{"formula": "orthorhombic Lu3CP", "sg": "Cmcm, orthorhombic", "xc": "optB88-vdW", "N(E) within ~0.2 eV of EF [states/eV per atom]": 0.747}
{"formula": "Ag2PdSn", "sg": "P21/m", "case": "+3% shear strain between [010] and [100]", "xc": "GGA-PBEsol", "N(E) within ~0.2 eV of EF [states/eV per atom]": 0.351, "strain energy Es [meV per atom]": 0.599, "shear stress [GPa]": 0.385}
{"formula": "cubic Ag3Ti", "sg": "Fm-3m, cubic", "xc": "r²SCAN", "N(E) within ~0.2 eV of EF [states/eV per atom]": 0.919, "average band velocity magnitude at EF [10⁵ m/s]": 3.142}
{"formula": "trigonal PbGeSi", "sg": "P-3m1, trigonal", "case": "-1.2% isotropic strain within the (0001) plane", "xc": "r²SCAN", "N(E) within ~0.2 eV of EF [states/eV per atom]": 0.409, "average in-plane stress (tensile positive) [GPa]": 0.568}
{"formula": "orthorhombic CuPd", "sg": "Pmmn, orthorhombic", "xc": "r²SCAN", "remark": "doubtful: the average over energy may be far from the value at the Fermi level itself, and can even change the other way", "N(E) within ~0.2 eV of EF [states/eV per atom]": 0.514}
{"formula": "trigonal PtFe2Co3", "sg": "P3m1, trigonal", "xc": "optB88-vdW", "N(E) within ~0.2 eV of EF [states/eV per atom]": 1.125, "spin polarization P close to the Fermi level [%]": -70.41, "maximum site-projected spin moment [Bohr magnetons]": 2.703}
{"formula": "In3AuAl3Ge2", "sg": "P-62m", "case": "+1.2% biaxial strain in the (10-10) plane", "xc": "r²SCAN", "N(E) within ~0.2 eV of EF [states/eV per atom]": 0.341, "average in-plane stress (tensile positive) [GPa]": 1.343}
{"formula": "monoclinic GaNbTiC", "sg": "Pm, monoclinic", "xc": "MVS", "N(E) within ~0.2 eV of EF [states/eV per atom]": 0.408}
{"formula": "Ti3Mn2Pd", "sg": "P4/mmm", "case": "on the lattice of Hf3Mn2Pd", "xc": "r²SCAN", "remark": "doubtful: the average over energy may be far from the value at the Fermi level itself, and can even change the other way", "N(E) within ~0.2 eV of EF [states/eV per atom]": 0.359}
{"formula": "tetragonal AlTl8", "sg": "I4/mmm, tetragonal", "xc": "mBEEF", "N(E) within ~0.2 eV of EF [states/eV per atom]": 0.479}
{"formula": "monoclinic Ni5PtCoPd3", "sg": "Pm, monoclinic", "case": "+3% isotropic strain within the (001) plane", "xc": "r²SCAN", "N(E) within ~0.2 eV of EF [states/eV per atom]": 0.960, "spin polarization P close to the Fermi level [%]": -69.88, "maximum site-projected spin moment [Bohr magnetons]": 2.017}
{"formula": "hexagonal PbFeTi", "sg": "P63/mmc, hexagonal", "xc": "r²SCAN", "remark": "not the ground state", "N(E) within ~0.2 eV of EF [states/eV per atom]": 1.000, "spin polarization P close to the Fermi level [%]": -36.27}
{"formula": "tetragonal SnMgSTe", "sg": "P4/mmm, tetragonal", "case": "at 2 GPa", "xc": "GGA-PBEsol", "N(E) within ~0.2 eV of EF [states/eV per atom]": 0.055}
{"formula": "trigonal Ag5NiRh4", "sg": "P3m1, trigonal", "xc": "r²SCAN", "N(E) within ~0.2 eV of EF [states/eV per atom]": 0.811, "spin polarization P close to the Fermi level [%]": -17.42, "maximum site-projected spin moment [Bohr magnetons]": 0.906}
{"formula": "trigonal PdCaPO6", "sg": "P312, trigonal", "case": "-1.2% isotropic strain within the (0001) plane", "xc": "r2SCAN+rVV10", "remark": "doubtful: the average over energy may be far from the value at the Fermi level itself, and can even change the other way", "N(E) within ~0.2 eV of EF [states/eV per atom]": 0.649}
{"formula": "monoclinic Ni5AgCo2", "sg": "P2, monoclinic", "case": "+1.5% isotropic strain within the (001) plane", "xc": "WC", "N(E) within ~0.2 eV of EF [states/eV per atom]": 1.286, "spin polarization P close to the Fermi level [%]": -73.99, "maximum site-projected spin moment [Bohr magnetons]": 1.784}